B2S2O9 (C2) (at 6 GPa) was studied in DD-RSH-CAM, where its calculated energy band gap equals 12.38 eV.

Within r²SCAN, Mo2O3 (R-3c, rhombohedral) (-1% uniaxial deformation along [11-20]) is found to have a volume per atom of 10.5 Å³ per atom.